formula & system & functional & remark & quadrupole coupling C_Q of ¹⁷O [MHz] & field-gradient asymmetry η \\
\hline
amorphous In-Ga oxide (In:Ga = 3:1) & O atom (bonded to 2 In and 1 Ga; 2.67 Å from the defect) at interstitial H (charge -1; as H on metal; nearest metals In at 1.8 Å, In at 1.9 Å, Ga at 2.8 Å, Ga at 3.0 Å and Ga at 3.7 Å) & r2SCAN meta-GGA & such values missed their lab check; a learned potential made the glass; usually not the lowest form at this charge & 5.26 & 0.83 \\